Simulation summary

triclinic Cd$_4$O$_{11}$Sn$_4$ [P1]
functional: r2SCAN meta-GGA
magnetic moment per atom: 0.0 μB per atom

Ni15ZnSi24 [P3m1], dilute Zn solute
functional: r2SCAN meta-GGA
remark: with the Zn on Si
solution energy E$_{sol}$ of the solute: 0.43 eV
dissolution energy per dopant atom at saturation: 0.67 eV
impurity relaxation volume Ω$_{rel}$: 2.6 Å³
solute-vacancy binding energy: 0.08 eV

Tb2Ta3Si4 [P21/c]
functional: r2SCAN meta-GGA
remark: metallic, and in good metals electrons carry most of the heat
Debye-averaged speed of sound: 3.60 km/s
maximum speed of sound in any direction: 5.66 km/s
minimum acoustic velocity v$_{min}$ over all propagation directions: 3.03 km/s
characteristic acoustic impedance of the polycrystalline material: 55.0 MRayl
Cahill's glass limit of the phonon thermal conductivity at 300 K: 0.88 W/m-K

triclinic C$_{16}$ScTa$_8$Ti$_7$ [P-1]
functional: r2SCAN meta-GGA
compression modulus: 291 GPa

monoclinic Ca$_4$N$_4$Si [P2$_1$/c]
functional: HSE06 hybrid DFT
calculated band gap: 2.5 eV

monoclinic GaSe$_2$ [C2/m]
functional: r²SCAN+rVV10
ρ$_{calc}$: 5.55 g/cm³
energy above the convex hull of competing phases: 159 meV atom⁻¹
cohesive energy E$_c$: 3.23 eV/atom

tetragonal FeHf$_7$O$_{32}$Zr$_8$ [I-42m]
functional: r2SCAN meta-GGA
frequency of the highest optical mode at q = 0 neglecting LO–TO splitting: 746 cm-1

trigonal zinc tetracyanoborate [P-3m1]
functional: r²SCAN+rVV10
modulus of rigidity: 8 GPa
E-modulus: 22 GPa